We ran ωB97M-V/SMD//B3LYP-D4 on F⁻-induced scission of the Si-Br bond of the halogen-etched Si model cluster Si(SiH3)3-Br in water (+1 explicit H2O, [etchant] = 1 M, associative route) (remark: this method missed its lab check; rough, as its top isn't a saddle; with so few waters the barrier may be far off) and found that its gas-phase electronic energy term in the Gibbs free energy barrier ΔG‡ at 25 °C is -132.4 kJ/mol, its continuum solvation component of the Gibbs free energy barrier at 25 °C is 106.3 kJ/mol, its ΔZPE term of the free-energy barrier ΔG‡ at 25 °C is 6.8 kJ/mol, its thermal contribution to the activation enthalpy (excluding zero-point energy) at 25 °C is 2.8 kJ/mol and its -TΔS term in the Gibbs free energy barrier at 25 °C is 37.6 kJ/mol.

When hydrolysis of the Ge–S bond in the GeS2 cluster model GeH2(OH)-SGeH3 by H2O in aqueous solution (associative pathway in pure water, 3 extra explicit H2O) is calculated with ωB97M-V/SMD//B3LYP-D4 (remark: this method missed its lab check; rough, as its top isn't a saddle), the gas-phase electronic energy term in the Gibbs free energy barrier ΔG‡ at 25 °C is 50.8 kJ/mol, the continuum solvation component of the Gibbs free energy barrier at 25 °C is -10.6 kJ/mol, the ΔZPE term of the free-energy barrier ΔG‡ at 25 °C is 5.3 kJ/mol and the thermal contribution to the activation enthalpy (excluding zero-point energy) at 25 °C is -3.2 kJ/mol.

When the aqueous cleavage of the Si-N bond of SiF3-N(SiH3)2 (a cluster model of silicon nitride) by HF with H3PO4 (3 further explicit waters, etchant at 1 mol/L, its parts already together, associative path) is calculated with ωB97M-V/SMD//B3LYP-D4 (remark: this method missed its lab check; another of the molecules may react from a side branch more easily; ωB97M-V's Si-N barriers are far below those from measured etch rates), the gas-phase electronic energy term in the Gibbs free energy barrier ΔG‡ at 25 °C is 16.7 kJ/mol, the continuum solvation component of the Gibbs free energy barrier at 25 °C is -44.0 kJ/mol, the ΔZPE term of the free-energy barrier ΔG‡ at 25 °C is 0.6 kJ/mol, the thermal contribution to the activation enthalpy (excluding zero-point energy) at 25 °C is -0.6 kJ/mol and the -TΔS term in the Gibbs free energy barrier at 25 °C is 58.8 kJ/mol.

When the aqueous cleavage of the Si-Si bond of SiF3-SiH2SiH3 (a cluster model of silicon) by water (3 further explicit waters, in pure water, associative path) is calculated with ωB97M-V/SMD//B3LYP-D4 (remark: this method missed its lab check), the gas-phase electronic energy term in the Gibbs free energy barrier ΔG‡ at 25 °C is 118.7 kJ/mol, the continuum solvation component of the Gibbs free energy barrier at 25 °C is -74.3 kJ/mol, the ΔZPE term of the free-energy barrier ΔG‡ at 25 °C is -0.5 kJ/mol, the thermal contribution to the activation enthalpy (excluding zero-point energy) at 25 °C is -0.7 kJ/mol and the -TΔS term in the Gibbs free energy barrier at 25 °C is 43.0 kJ/mol.